Computed values

Task: estimate the HSE06 hybrid DFT result for La$_7$Rh$_3$ [P6$_3$mc, #186] (r2SCAN structure).
Answer: G/A (ballistic) across (0001) 0.281 ×10¹⁵ S/m², G/A (ballistic) across (10$\bar{1}$0) 0.233 ×10¹⁵ S/m², G/A (ballistic) across (11$\bar{2}$0) 0.235 ×10¹⁵ S/m² and G/A (ballistic) across (10$\bar{1}$1) 0.274 ×10¹⁵ S/m²

Task: estimate the r2SCAN+SOC result for SrAu$_2$In$_2$ [Pnma, #62] (r2SCAN structure, axes b < a < c).
Answer: G/A (ballistic) across (111) 0.396 ×10¹⁵ S/m²

Task: estimate the HSE06 hybrid DFT result for ScOsB$_2$ [Pnma, #62] (r2SCAN structure, axes b < a < c).
Answer: G/A (ballistic) across (001) 0.197 ×10¹⁵ S/m², G/A (ballistic) across (100) 0.206 ×10¹⁵ S/m², G/A (ballistic) across (010) 0.198 ×10¹⁵ S/m², G/A (ballistic) across (110) 0.206 ×10¹⁵ S/m², G/A (ballistic) across (101) 0.198 ×10¹⁵ S/m² and G/A (ballistic) across (011) 0.192 ×10¹⁵ S/m²

Q: What does r2SCAN meta-GGA give for Zr$_5$Sn$_3$Se [P6$_3$/mcm, #193] (r2SCAN structure)?
A: The G/A (ballistic) across (0001) is 0.283 ×10¹⁵ S/m², the G/A (ballistic) across (10$\bar{1}$0) is 0.172 ×10¹⁵ S/m², the G/A (ballistic) across (11$\bar{2}$0) is 0.176 ×10¹⁵ S/m² and the G/A (ballistic) across (10$\bar{1}$1) is 0.250 ×10¹⁵ S/m².

Task: estimate the HSE06 hybrid DFT result for InNbS$_2$ [P$\bar{6}$m2, #187] (r2SCAN structure).
Answer: G/A (ballistic) across (0001) 0.188 ×10¹⁵ S/m², G/A (ballistic) across (10$\bar{1}$0) 0.330 ×10¹⁵ S/m², G/A (ballistic) across (11$\bar{2}$0) 0.324 ×10¹⁵ S/m² and G/A (ballistic) across (10$\bar{1}$1) 0.328 ×10¹⁵ S/m²

Q: What does DFT (PBEsol) give for HfOsSi [Ima2] (r2SCAN structure, axes c < a < b)?
A: The G/A (ballistic) across (111) is 0.256 ×10¹⁵ S/m².

Q: What does r2SCAN+SOC give for fluorite-type LaH2 [Fm-3m] (r2SCAN structure)?
A: The G/A (ballistic) across (001) is 0.413 ×10¹⁵ S/m², the G/A (ballistic) across (110) is 0.426 ×10¹⁵ S/m² and the G/A (ballistic) across (111) is 0.451 ×10¹⁵ S/m².

Q: What does LAK give for TiPt$_8$ [I4/mmm, #139] (remark: not checked against measurements)?
A: The G/A (ballistic) across (001) is 1.02 ×10¹⁵ S/m², the G/A (ballistic) across (100) is 0.951 ×10¹⁵ S/m², the G/A (ballistic) across (110) is 0.940 ×10¹⁵ S/m², the G/A (ballistic) across (101) is 1.02 ×10¹⁵ S/m², the G/A (ballistic) across (111) is 1.02 ×10¹⁵ S/m² and the orientation-averaged ballistic conductance per unit area is 0.986 ×10¹⁵ S/m².

Q: What does DFT (PBEsol) give for Lu7Te [Cmcm] (r2SCAN structure, axes a < b < c) (remark: a lower, magnetic state may exist)?
A: The G/A (ballistic) across (001) is 0.176 ×10¹⁵ S/m², the G/A (ballistic) across (100) is 0.424 ×10¹⁵ S/m², the G/A (ballistic) across (010) is 0.171 ×10¹⁵ S/m², the G/A (ballistic) across (110) is 0.410 ×10¹⁵ S/m², the G/A (ballistic) across (101) is 0.417 ×10¹⁵ S/m² and the G/A (ballistic) across (011) is 0.174 ×10¹⁵ S/m².

Q: What does RPBE give for CrB-type ScSi [Cmcm] (remark: not checked against measurements)?
A: The G/A (ballistic) across (001) is 0.806 ×10¹⁵ S/m², the G/A (ballistic) across (100) is 0.248 ×10¹⁵ S/m², the G/A (ballistic) across (010) is 0.316 ×10¹⁵ S/m², the G/A (ballistic) across (110) is 0.266 ×10¹⁵ S/m², the G/A (ballistic) across (101) is 0.619 ×10¹⁵ S/m² and the G/A (ballistic) across (011) is 0.760 ×10¹⁵ S/m².

Task: estimate the HSE06 hybrid DFT result for YHg$_3$ [P6$_3$/mmc, #194] (r2SCAN structure).
Answer: G/A (ballistic) across (0001) 0.511 ×10¹⁵ S/m², G/A (ballistic) across (10$\bar{1}$0) 0.524 ×10¹⁵ S/m², G/A (ballistic) across (11$\bar{2}$0) 0.541 ×10¹⁵ S/m² and G/A (ballistic) across (10$\bar{1}$1) 0.531 ×10¹⁵ S/m²

Q: What does HSE06 hybrid DFT give for Sr$_3$Au$_2$ [R$\bar{3}$, #148] (r2SCAN structure)?
A: The G/A (ballistic) across (0001) is 0.261 ×10¹⁵ S/m², the G/A (ballistic) across (10$\bar{1}$0) is 0.198 ×10¹⁵ S/m², the G/A (ballistic) across (11$\bar{2}$0) is 0.200 ×10¹⁵ S/m² and the G/A (ballistic) across (10$\bar{1}$1) is 0.210 ×10¹⁵ S/m².

Q: What does r2SCAN meta-GGA give for HfBe$_2$ [P6/mmm, #191] (r2SCAN structure) (remark: the lattice has imaginary phonons at 295 K in one or more functionals)?
A: The G/A (ballistic) across (0001) is 0.937 ×10¹⁵ S/m², the G/A (ballistic) across (10$\bar{1}$0) is 0.736 ×10¹⁵ S/m², the G/A (ballistic) across (11$\bar{2}$0) is 0.746 ×10¹⁵ S/m² and the G/A (ballistic) across (10$\bar{1}$1) is 0.888 ×10¹⁵ S/m².

Q: What does HSE06 hybrid DFT give for Sr2Pd3P3 [Immm] (r2SCAN structure, axes a < b < c)?
A: The G/A (ballistic) across (111) is 0.316 ×10¹⁵ S/m².

Task: estimate the HSE06 hybrid DFT result for Pd$_2$Tl [Pnma, #62] (r2SCAN structure, axes b < a < c).
Answer: G/A (ballistic) across (001) 0.610 ×10¹⁵ S/m², G/A (ballistic) across (100) 0.347 ×10¹⁵ S/m², G/A (ballistic) across (010) 0.528 ×10¹⁵ S/m², G/A (ballistic) across (110) 0.480 ×10¹⁵ S/m², G/A (ballistic) across (101) 0.442 ×10¹⁵ S/m² and G/A (ballistic) across (011) 0.591 ×10¹⁵ S/m²

Task: estimate the r2SCAN+SOC result for Ca$_2$Pd$_2$Cd [Immm, #71] (r2SCAN structure, axes a < b < c).
Answer: G/A (ballistic) across (111) 0.576 ×10¹⁵ S/m²